gas-phase reaction WBr5 → WBr4 + Br | ωB97M(2)//PBE0-D3(BJ) (remark: not checked against measurements; spin-orbit coupling is treated only roughly) | reaction enthalpy at 298 K: 203.4 kJ/mol
H + NbCl5 → HCl + NbCl4 (abstraction, gas phase) | CCSD(T)//ωB97X-D3(BJ) (remark: the same calculation in ωB97M-V missed its lab check on transition metals' reaction enthalpies) | reaction enthalpy at 298 K: -151.4 kJ/mol
gas-phase reaction Co(acac)2 + H2 → CoH(acac) + Hacac, acac: acetylacetonato | r2SCAN-D4//PBE0-D3(BJ) (remark: not checked against measurements) | reaction enthalpy at 298 K: 182.5 kJ/mol
gas-phase reaction Ir(MeCp)(C2H4)2 + NH3 → Ir(NH2)(C2H4)2 + MeCpH | ωB97M-V//PBE0-D3(BJ) (remark: not checked against measurements) | reaction enthalpy at 298 K: 229.2 kJ/mol | Gibbs energy of reaction at 298 K and 1 bar: 215 kJ/mol | Gibbs energy of reaction at 500 K and 1 bar: 205 kJ/mol | Gibbs energy of reaction at 700 K and 1 bar: 195 kJ/mol
homogeneous gas reaction PtCl2(CO)2 + SiCl3 → PtCl(CO)2 + SiCl4 (abstraction route) | r2SCAN-D4//ωB97X-D3(BJ) (remark: the same calculation in ωB97M-V missed its lab check on transition metals' reaction enthalpies; strong spin-orbit coupling is left out) | reaction enthalpy at 298 K: -119.6 kJ/mol
the gas-phase reaction Ti(N(CH3)2)3Cp → Ti(CH3NCH2)(N(CH3)2)Cp + HN(CH3)2 | PBE0-D3(BJ) (remark: not checked against measurements) | reaction enthalpy at 298 K: 150.9 kJ/mol | reaction entropy at 298 K and 1 bar: 173 J/(mol K)
gas-phase reaction MoOCl4 + B(OH)(OSiH3)2 → MoO(OB(OSiH3)2)Cl3 + HCl, second reactant: a molecular model of boron's hydroxyl; surface modeled: silica | PW6B95-D3(BJ)//ωB97X-D3(BJ) (remark: not checked against measurements) | reaction enthalpy at 298 K: -7.3 kJ/mol
the gas-phase reaction B(OiPr)3 → B(OH)(OiPr)2 + propene | r2SCAN-D4//PBE0-D3(BJ) (remark: not checked against measurements) | reaction enthalpy at 298 K: 67.3 kJ/mol
gas-phase abstraction Ir(acac)(cod) + OH → Ir(CH3C(O)CHC(CH2)O)(cod) + H2O, acac: acetylacetonate, cod: 1,5-cyclooctadiene | PW6B95-D3(BJ)//ωB97X-D3(BJ) (remark: the same calculation in ωB97M-V missed its lab check on transition metals' reaction enthalpies) | reaction enthalpy at 298 K: -100.5 kJ/mol
gas-phase reaction TeCl2 + NH3 → TeCl(NH2) + HCl | r2SCAN-D4//PBE0-D3(BJ) (remark: not checked against measurements) | reaction enthalpy at 298 K: 32.0 kJ/mol
gas-phase reaction Hf(MeCp)2Me(OMe) + H2O → Hf(MeCp)Me(OH)(OMe) + MeCpH | ωB97M(2)//PBE0-D3(BJ) (remark: not checked against measurements) | reaction enthalpy at 298 K: 24.8 kJ/mol
the gas-phase ligand exchange Pt(CH2CHCH2)2 + AlCl3 → Pt(CH2CHCH2)Cl + Al(CH2CHCH2)Cl2 | ωB97M-V//ωB97X-D3(BJ) (remark: not checked against measurements) | reaction enthalpy at 298 K: 116.5 kJ/mol | Gibbs energy of reaction at 100 °C and 1 bar: 100.4 kJ/mol | Gibbs energy of reaction at 200 °C and 1 bar: 96.9 kJ/mol | Gibbs energy of reaction at 300 °C and 1 bar: 93.5 kJ/mol | Gibbs energy of reaction at 400 °C and 1 bar: 90.2 kJ/mol
gas-phase reaction CH3C(CH3)2CH3 → CH3C(CH3)CH3 + CH3 | RPBE//PBE0-D3(BJ) | reaction enthalpy at 298 K: 303.1 kJ/mol
the gas-phase reaction Ir(MeCp)(chd) → Ir(cyclo[CH2CHCHCHCHCH])(MeCp) + H, chd: 1,3-cyclohexadiene | RPBE//PBE0-D3(BJ) (remark: not checked against measurements) | reaction enthalpy at 298 K: 341.1 kJ/mol
the gas-phase reaction HfCp2Cl2 + SiF(OH)(OSiH3)2 → Hf(OSiF(OSiH3)2)Cp2Cl + HCl, second reactant: a molecular model of a silanol beside a fluoride; surface modeled: silica | ωB97M-V//ωB97X-D3(BJ) (remark: not checked against measurements) | reaction enthalpy at 298 K: -7.1 kJ/mol | Gibbs energy of reaction at 100 °C and 1 bar: 20.7 kJ/mol | Gibbs energy of reaction at 200 °C and 1 bar: 28.3 kJ/mol | Gibbs energy of reaction at 300 °C and 1 bar: 35.9 kJ/mol | Gibbs energy of reaction at 400 °C and 1 bar: 43.4 kJ/mol
the gas-phase reaction CH3N(CH3)CHCHN(CH3)CH3 → 2 CH3N(CH)CH3 | optB88-vdW//PBE0-D3(BJ) (remark: not checked against measurements) | reaction enthalpy at 298 K: 359.7 kJ/mol